First-principles data

We ran r²SCAN+rVV10 on single Zr atom on freestanding 1T-HfSe2 monolayer with two Se vacancies at nearest sites on opposite faces (in its adsorbed configuration) and found that its QB(Zr) is 0.65 e, its shortest zirconium–selenium distance is 2.60 Å and its shortest zirconium–hafnium distance is 2.95 Å.
When Zr on Rh's site in RhSi (Pnma) is calculated with DFT (r2SCAN), the net Bader charge of zirconium is 1.59 e, the local magnetic moment on Zr is 0 Bohr magnetons, the trace of the relaxation volume tensor is 10.9 Å^3, the closest Zr-Si contact is 2.62 Å and the closest Zr-Rh contact is 2.80 Å.
When the zirconium-oxygen pair (Zr(Al)–O(N)) in wurtzite AlN (P6_3mc, No. 186) (charge -2, atom: Zr with 1 O at 2.10 Å and 4 N at 2.14 to 2.94 Å, part of the defect) is calculated with DFT (r2SCAN), the ground-state partial charge on zirconium from Bader analysis is 1.33 e.
We ran DFT (r2SCAN) on the gallium-carbon pair (Ga(Hf)–C(O)) in ordered Hf0.5Zr0.5O2 (Pc, No. 7) (+1 charge state, polar o-phase, Hf and Zr ordered on alternate (001) planes, O site with O–Hf = 2.12–2.24 Å (×2) and O–Zr = 2.15–2.26 Å (×2)) and found that its Bader partial charge q on one zirconium atom lying 3.6 Å from the defect center is 2.69 e, its Bader partial charge q on one oxygen atom lying 5.0 Å from the defect center is -1.32 e and its Bader partial charge q on one zirconium atom lying 5.5 Å from the defect center is 2.69 e.